Calculated properties

| formula | space group | system | theory | greatest distance moved by any host atom [angstrom] |
|---|---|---|---|---|
| Ga4Al4P5As3 | Pmm2 | neutral P interstitial, 32-atom cell | r2SCAN meta-GGA | 0.618 |
| Cd2OS | #62 | neutral Cd monovacancy (4-fold site), periodic cell with 32 atoms | r2SCAN meta-GGA | 0.728 |
| La4BiAsSe2 | #10 | neutral interstitial Bi, periodic cell with 32 atoms | r2SCAN meta-GGA | 2.526 |
| BC8 silicon | - | neutral O at an interstitial site, periodic cell with 32 atoms | DFT (PBEsol) | 0.421 |
| Ag2RhBr6 | #162 | neutral O at an interstitial site, periodic cell with 27 atoms | r²SCAN+D3(BJ) | 0.937 |
| Zr5CSb3 | P63/mcm | neutral O interstitial, 36-atom cell | r2SCAN meta-GGA | 0.306 |
| BaMg2InGa | #107 | neutral C at an interstitial site, periodic cell with 25 atoms | r2SCAN meta-GGA | 0.362 |
| SrBiO2Cl | #11 | neutral interstitial Cl, periodic cell with 30 atoms | HSE06 hybrid DFT | 1.916 |